Computed values

[r²SCAN] N dangling bond (backed by three Si) near the interface of Si3N4 on Si(111), 5.2 Å into the amorphous Si3N4 from interface 1, total charge 0, reaction: N-H + H′2 → N-H′ + HH′ (remark: one path at one site in one model; only H's modes are counted; not checked against measurements): zero-point correction to the forward barrier (with hydrogen) = -0.114 eV, zero-point correction to the forward barrier (with deuterium) = -0.081 eV, zero-point correction to the reverse barrier (with hydrogen) = -0.114 eV, zero-point correction to the reverse barrier (with deuterium) = -0.081 eV, zero-point correction to the reaction energy (with hydrogen) = 0.000 eV, zero-point correction to the reaction energy (with deuterium) = 0.000 eV
[r²SCAN] near-interface V_O, SiO2 on the polar faces of GaN, 1.1 Å into the amorphous SiO2 from interface 2, the N face, (000-1), of GaN against SiO2, total charge 0, reaction: Si-Si + HF → Si-F + H-Si (remark: one path at one site in one model; more than one step, with one saddle converged; only H's modes are counted; not checked against measurements): zero-point correction to the forward barrier (with hydrogen) = -0.138 eV, zero-point correction to the forward barrier (with deuterium) = -0.098 eV, zero-point correction to the reverse barrier (with hydrogen) = -0.115 eV, zero-point correction to the reverse barrier (with deuterium) = -0.081 eV, zero-point correction to the reaction energy (with hydrogen) = -0.024 eV, zero-point correction to the reaction energy (with deuterium) = -0.017 eV
[rev-vdW-DF2] transfer of one hydrogen atom from HCOOH* to the surface, leaving COOH*, on Mo(110) initially covered with 2.3 Cp rings/nm², in-plane cell area 1.75 nm² (remark: the barrier may be too high, as the path starts above the reactants' lowest state): zero-point correction to the forward barrier = -0.14 eV
[r²SCAN] Ga DB backed by three As atoms near the In0.5Ga0.5As(110)/Al2O3 interface, 1.2 Å into the In0.5Ga0.5As from interface 1, the upper (110) face of In0.5Ga0.5As against Al2O3, total charge 0, reaction: Ga• + H2 → Ga-H + H (remark: one path at one site in one model; the released atom ends up bonded, not free; only H's modes are counted; not checked against measurements): zero-point correction to the forward barrier (with hydrogen) = -0.117 eV, zero-point correction to the forward barrier (with deuterium) = -0.083 eV, zero-point correction to the reverse barrier (with hydrogen) = -0.126 eV, zero-point correction to the reverse barrier (with deuterium) = -0.089 eV, zero-point correction to the reaction energy (with hydrogen) = 0.008 eV, zero-point correction to the reaction energy (with deuterium) = 0.006 eV
[r²SCAN] oxygen vacancy (V_O) in the vicinity of the HfO2/Si(001) interface, 1.0 Å into the amorphous HfO2 from interface 2, the lower (001) face of Si against HfO2, total charge +1, reaction: H in the O vacancy → the vacancy + H on a nearby anion (remark: one path at one site in one model; only H's modes are counted; not checked against measurements): zero-point correction to the forward barrier (with hydrogen) = -0.061 eV, zero-point correction to the forward barrier (with deuterium) = -0.043 eV, zero-point correction to the reverse barrier (with hydrogen) = -0.157 eV, zero-point correction to the reverse barrier (with deuterium) = -0.111 eV, zero-point correction to the reaction energy (with hydrogen) = 0.096 eV, zero-point correction to the reaction energy (with deuterium) = 0.068 eV